{"compound": "amorphous InGaZnO4 cooled from the melt at 270 K/ps", "system": "Ga atom (neighbours O at 1.85, 1.90, 1.97 and 2.02 Å; H at 1.72 Å; nearest metal Ga at 2.88 Å; 1.72 Å from the defect) at interstitial H (charge -1; as H on metal; nearest metals Ga at 1.7 Å, In at 2.0 Å, In at 2.7 Å, Ga at 3.1 Å and Ga at 3.1 Å)", "method": "HSE06 ΔSCF on r2SCAN geometries", "remark": "not checked against measurements; a learned potential made the glass; usually not the lowest form at this charge; without the cell's charged background, about 0.2 eV higher per unit of positive charge", "Ga 2p core-level binding energy shift relative to the Ga average in the defect-free film [eV]": 0.16}